First-principles data

Within r²SCAN+rVV10, C16H20CoN14S2 [P-1] is found to have an elastic stiffness constant C11 of 20.8 GPa, an elastic stiffness constant C12 of 12.2 GPa, an elastic stiffness constant C13 of 13.9 GPa, an elastic stiffness constant C22 of 18.7 GPa, an elastic stiffness constant C23 of 16.7 GPa and an elastic stiffness constant C33 of 38.3 GPa.
Within r²SCAN, RhIrCu [P6_3mc] is found to have a ρλ along the worst axis of 8.67 ×10⁻¹⁶ Ω m².
PdSe4S2Br2 [P-1] was studied in HSE, where its calculated electronic band gap equals 1.77 eV.
YSc4Mg [P4/mmm] was studied in r²SCAN, where its enthalpy of formation equals 0.04 eV per atom.
La3Cr2C6 [P6_3/m] was studied in r²SCAN, where its shortest C–C distance equals 1.37 Å, its minimum Cr–C interatomic distance equals 1.85 Å and its minimum La–C interatomic distance equals 2.60 Å.
Within r²SCAN+rVV10, C12H10ClIN2 [P-1] is found to have an enthalpy of formation of 0.02 eV per atom.
Y2AgIn3 [P3m1] was studied in r²SCAN, where its reflectivity for light of wavelength 450 nm equals 51 %, its reflectivity for light of wavelength 550 nm equals 54 %, its reflectivity for light of wavelength 633 nm equals 58 % and its reflectivity for light of wavelength 650 nm equals 59 %.
Within r²SCAN, Y3Ru3Zn8 [Immm] is found to have a bare plasma frequency ωpl of 3.07 eV, an rms electron group velocity at EF of 3.68 ×10⁵ m/s, a bulk resistivity × electron mean free path of 20.4 ×10⁻¹⁶ Ω m², a smallest intraband plasma frequency of 2.43 eV, a highest plasma frequency ωp in any direction of 4.06 eV and an electrical resistivity times electron mean free path (ρ·λ) for transport along the best axis of 11.8 ×10⁻¹⁶ Ω m².
Ba2SnAs2 [P4/mbm] was studied in r²SCAN+rVV10, where its enthalpy of formation equals -1.00 eV per atom.
Cu2ZnIn2S5 [Cm] was studied in r²SCAN, where its In 5p PDOS per atom integrated over occupied states equals 1.5, its S 3p PDOS per atom integrated over occupied states equals 4.9 and its occupied S 3p band center relative to the valence band maximum equals -4.21 eV.
Within r²SCAN, ZrAgIn [P-6m2] is found to have a mean atomic volume of 20.6 Å3/atom.
cubic sodium tetrathiophosphate was studied in r²SCAN, where its E above hull equals 6 meV atom⁻¹, its cohesive energy (E_coh) equals 3.35 eV per atom and its mass per unit volume equals 2.23 g cm⁻³. Experimentally, it has a density of 2.2 g/cm³ (cubic, approximate value).
Cs3Mn2H9 [P6_3/mmc] was studied in r²SCAN, where its splitting between the top valence band and the next same-spin band equals 0.00 eV.
Sc2ZrRu3 [P-3m1] was studied in r²SCAN, where its ρλ along the worst axis equals 10.6 ×10⁻¹⁶ Ω m².
TbNiGe2 [Cmcm] was studied in r²SCAN, where its Tb 5d PDOS per atom integrated over occupied states equals 2.2, its occupied Tb 5d band centre relative to EF equals -2.90 eV, its Ni 3d PDOS per atom integrated over occupied states equals 8.9, its occupied Ni 3d band centre relative to EF equals -2.43 eV, its Ge 4s PDOS per atom integrated over occupied states equals 1.4 and its occupied Ge 4s band centre relative to EF equals -9.28 eV.
Sn2O(CN2) (tin(II) oxide carbodiimide) [Pccn] was studied in r²SCAN, where its electron effective mass m* equals 0.51 m₀.
Tl4SrZn3F12 [Im-3m] was studied in r²SCAN, where its average Bader volume of Tl equals 26.3 Å3, its average Bader volume of Sr equals 15.1 Å3, its average Bader volume of Zn equals 8.7 Å3 and its average Bader volume of F equals 13.6 Å3.
Within r²SCAN, ScMgRh2Ga2 [P-3m1] is found to have an ε1 at 633 nm of -3.7 and an imaginary part of the dielectric constant at a wavelength of 633 nm of 20.
Fr2LiCeCl6 [Fm-3m] was studied in r²SCAN+U, where its Vzz at the Fr nucleus equals 0.00 ×10²¹ V/m², its Vzz at the Li nucleus equals 0.00 ×10²¹ V/m², its Vzz at the Ce nucleus equals 0.00 ×10²¹ V/m², its Vzz at the Cl nucleus equals 3.26 ×10²¹ V/m², its asymmetry parameter η of the Cl EFG tensor equals 0.00 and its Cl quadrupolar coupling constant CQ (absolute value) equals 6.43 MHz.
Within r²SCAN+rVV10, CaRhBi2 [P4/nmm] is found to have a ρλ along the worst axis of 87.1 ×10⁻¹⁶ Ω m² and a transport spin polarization of -3 %.
Within r²SCAN+rVV10, BiIn3Te2 [I4/mmm] is found to have an In 5p PDOS per atom integrated over occupied states of 1.6, a Te 5s PDOS per atom integrated over occupied states of 1.7, an occupied Te 5s band centre relative to EF of -11.55 eV, a Te 5p PDOS per atom integrated over occupied states of 4.3 and an occupied Te 5p band centre relative to EF of -3.18 eV.
Within r²SCAN, K2ZrSi3O9·H2O [P212121] is found to have a conduction-band density-of-states effective mass of 0.61 m₀, an effective density of states at the conduction band edge at 300 K of 1.2e+19 per cm³, an energy distance from the lowest conduction band to the next of 0.16 eV, a mh of 10 m₀, an effective hole mass for density of states calculations of 9.9 m₀ and a hole effective density of states (Nv) at 300 K of 7.8e+20 per cm³.
Within r²SCAN, NaLaRhH5 [P4/nmm] is found to have an average partial charge on sodium by Bader partitioning of 0.87 e, an average partial charge on lanthanum by Bader partitioning of 1.65 e, an average partial charge on rhodium by Bader partitioning of -0.44 e and an average partial charge on hydrogen by Bader partitioning of -0.42 e.
Within HSE, K2HgSnI4 [C2/m] is found to have a calculated smallest direct band-gap energy Eg,dir of 2.74 eV, a calculated energy gap including spin-orbit interaction of 2.45 eV and a calculated lowest direct energy gap with spin–orbit effects of 2.53 eV.
Within r²SCAN+rVV10, ScPSe2S2 [P-1] is found to have an effective hole mass for density of states calculations of 3.2 m₀, a hole effective density of states (Nv) at 300 K of 1.4e+20 per cm³ and an E(VB) − E(VB−1) of 0.14 eV.
Within r²SCAN+rVV10, Cs2US4 [I4/mmm] is found to have an effective mass of holes in the a–b plane of 1.1 m₀ and a c-axis hole mass mh,c of 3.8 m₀.
CaIrInSn [Amm2] was studied in r²SCAN, where its enthalpy of formation equals -0.61 eV per atom.
Within r²SCAN, Pt6InSn [P4/mmm] is found to have an enthalpy of formation of -0.43 eV per atom.
Within r²SCAN+U, Co2O(AsO4) [Pnnm] is found to have a Vzz at the As nucleus of 7.73 ×10²¹ V/m², an asymmetry parameter η of the As EFG tensor of 0.01, an As quadrupolar coupling constant CQ (absolute value) of 58.1 MHz and a highest-frequency As NQR line of 29.0 MHz.
Within r²SCAN, delafossite AgScO2 is found to have an elastic stiffness constant C11 of 217 GPa, an elastic stiffness constant C12 of 69.2 GPa, an elastic stiffness constant C13 of 84.1 GPa, an elastic stiffness constant C33 of 355 GPa, an elastic stiffness constant C44 of 11.3 GPa and an elastic stiffness constant C14 of -0.2 GPa.
Within r²SCAN, Y3Ru4Si12 [Cmce] (remark: metallic, and in good metals electrons carry most of the heat) is found to have an electronic thermal conductivity at 300 K from the Wiedemann–Franz law (PBEsol) of 5.9 W/m·K, a B/G of 1.50, a compressional wave velocity of 7.31 km s⁻¹, a sound velocity vT (shear mode) of 4.34 km s⁻¹, an average acoustic velocity of 4.80 km s⁻¹, a Debye temperature (ΘD) of 568 K and a minimum phonon thermal conductivity of 1.4 W/m·K.
Within r²SCAN + spin-orbit coupling, Ba2CdSbP [P2_1/m] is found to have a r2SCAN+SOC band gap of 0.73 eV.